[r2SCAN] monoclinic HfO₂, silicon–copper defect pair (Si_Hf–Cuᵢ), charge state +1 (remark: such values missed their lab check, which had only other elements): Hf 4f initial-state CLS (binding-energy scale, perfect-crystal reference) of one atom at a distance of 3.2 Å from the defect centre = 0.20 eV, initial-state Hf 4f ΔBE referenced to the defect-free host (1 atom, distance to defect center 3.4 Å, algebraic minimum over 2 nonequivalent sites at that distance) = 0.13 eV, Hf 4f BE shift vs. defect-free bulk in the initial-state approximation (single atom 3.4 Å from the defect centre, higher-valued of 2 environments at this distance) = 0.55 eV, Hf 4f initial-state CLS (binding-energy scale, perfect-crystal reference) of one atom at a distance of 3.6 Å from the defect centre = 0.13 eV, Hf 4f initial-state CLS (binding-energy scale, perfect-crystal reference) of one atom at a distance of 3.9 Å from the defect centre = 0.24 eV